DFT results

| Crystal | Functional | Remark | Activation energy (E_a) relative to the adsorbed reactant state [eV] |
|---|---|---|---|
| ring opening of adsorbed cyclo[C(CHC)CCCHCHCH] to CCHCHCHC(C)CHC* on Ru(10-11) | optB88-vdW//rev-vdW-DF2 | the same calculation in rev-vdW-DF2 missed its lab check; the barrier may be far too high, as the path may not begin at the reactant's lowest pose | 1.09 |